{"formula": "Rh6Co2Ru", "sg": "Immm, orthorhombic", "xc": "DFT-r2SCAN", "remark": "doubtful: it includes the strain energy of another functional's geometry", "energy of mixing from RuRh8 and RuCo8 in the I4/mmm structure [meV/atom]": 81.34}